Computed values

## rutile stannic oxide, Se atom occupying an O lattice site, neutral, Se relaxed off-center
PBEsol results
on-site force constant of Se (softest direction): 7.6 eV/Å²
on-site force constant of Se (intermediate direction): 15.0 eV/Å²
on-site force constant of Se (stiffest direction): 28.5 eV/Å²